Calculated properties

Q: What does r²SCAN give for LiCr4MoS8 [P2/m]?
A: The magnetic moment is 0.0 μB/atom.

Task: estimate the r²SCAN result for Ba3CdGa2Si3 [P-62m].
Answer: magnetic moment 0.1 μB/atom